Computed values

At the HSE06 level, Hf2GeO6 [P42/mnm] shows a high-frequency dielectric constant of 4.07, a lowest optical phonon frequency ω_opt(Γ) of 67 cm⁻¹ and an ω_max(Γ) with LO–TO splitting of 814 cm⁻¹. At the r2SCANh level, tetragonal GaSiSb [No. 92] shows a high-frequency dielectric constant of 12.31, a lowest optical phonon frequency ω_opt(Γ) of 43 cm⁻¹ and an ω_max(Γ) with LO–TO splitting of 403 cm⁻¹.